Simulation summary

non-crystalline InGaZnO4 formed by cooling at 270 kelvin per picosecond, O atom (bonded to 2 In and 1 Ga; 2.99 Å from the defect) at an O vacancy holding one H (charge +1; as H on metal; the missing O was bonded to 2 In and 1 Ga; nearest metals Ga at 1.9 Å, In at 2.1 Å, In at 2.5 Å, Ga at 3.5 Å and In at 3.5 Å) by DFT-r2SCAN (remark: such values missed their lab check; a learned potential made the glass) -> NQCC C_Q for ¹⁷O 6.10 MHz, EFG tensor asymmetry 0.73